Calculated properties

## Cu2Co (Fm-3m)
r2SCAN results
electronic density of states near the Fermi level (within about 0.2 eV): 0.383 states/eV per atom
avg. Fermi velocity vF: 7.258 10⁵ m/s
spin polarization ratio near the Fermi energy: -28.92 %
largest single-site spin moment (m_max): 1.943 Bohr magnetons

## Y3SiF5 (P-62m), neutral vacant F site (3-fold site), 27-atom supercell, referenced to the pure elements
LDA results
remark: doubtful: it includes the strain energy of another functional's geometry
E_form: 6.52 eV